Computed values

- rutile SnO2 (space group P42/mnm), Hg on Sn's site, charge -2: DFT (r2SCAN) (remark: such values missed their lab check, which had only other elements) initial-state Sn 3d binding-energy shift from the perfect crystal (mean over 2 atoms 3.2 Å from the defect's centre) -1.06 eV, initial-state Sn 3d binding-energy shift from the perfect crystal (mean over 3 atoms 3.7 Å from the defect's centre) -0.74 eV